First-principles data

Task: estimate the GLLB-SC result for Zn$_6$SSe$_3$Te$_2$ in No. 156 (external pressure of 3 GPa).
Answer: computed band gap 1.0 eV